Computed values

MnTiN₂ (#13) was studied in r²SCAN, where its shear modulus equals 98 GPa and its Young's modulus E equals 252 GPa.
Cs2SrSiS4 (P21/c) was studied in r²SCAN, where its V/N equals 30.1 A^3/atom.